First-principles data

Within LDA, CrCu$_{2}$S$_{4}$ (P-42m, #111) (-1% biaxial strain in the (001) plane) (remark: without LO-TO splitting) is found to have a highest phonon wavenumber at q = 0 (without LO–TO splitting) of 498 cm^-1.
Within r2SCAN, Al$_{2}$AsBP$_{2}$ (P3m1, #156) (+1% biaxial strain in the (0001) plane) is found to have an average volume per atom of 18.6 Å³/atom.
Within PBEsol, Al$_{4}$As$_{3}$P (P-4m2, #115) (+1% biaxial strain in the (001) plane) is found to have an average volume per atom of 22.5 Å³/atom.
Within OFR2, F$_{2}$Fe$_{2}$OSe$_{2}$Sr$_{2}$ (I4/mmm, #139) (at 12 GPa) is found to have an average volume per atom of 14.6 Å³/atom.
CaWO4 (I41/a) (+2% uniaxial strain along [001], other dimensions held) was studied in HSE06, where its calculated minimum direct band gap equals 5.842 eV, its total energy per atom referenced to zero strain equals 1.916 meV atom⁻¹ and its stress along the uniaxial loading direction (positive for tension) equals 2.264 GPa.
LiSTl (P3m1, #156) was studied in r2SCAN, where its static k value equals 12.8.
Within LDA, La$_{2}$OS$_{2}$ (Ibam, #72) is found to have a hole effective mass (harmonic mean over directions) of 0.635 mₑ.
As$_{2}$CaSrZn (Cmc2$_{1}$, #36) (+1.6% biaxial strain in the (100) plane, other dimensions held) was studied in r2SCAN, where its total energy per atom referenced to zero strain equals 4.173 meV atom⁻¹ and its mean biaxial stress (tension positive) equals 1.612 GPa.
Al$_{4}$Cu$_{2}$IrRu (P3m1, #156) was studied in HISS+SOC, where its density of states within about 0.2 eV of the Fermi energy equals 0.359 states/eV per atom.
Within evGW0@PBEsol, Bi2Si2O7 (C2/m) (at 12 GPa) is found to have a calculated minimum direct band gap of 4.551 eV.
Within HSE06, Hf$_{4}$O (Pm-3m, #221) (remark: without LO-TO splitting) is found to have a highest phonon wavenumber at q = 0 (without LO–TO splitting) of 433 cm^-1.
hexagonal BN (at 2 GPa) was studied in DD-RSH-CAM, where its calculated bandgap energy equals 6.48 eV. As measured, BN (hexagonal, P63/mmc) at ambient pressure has a band gap of 5.9 eV (direct).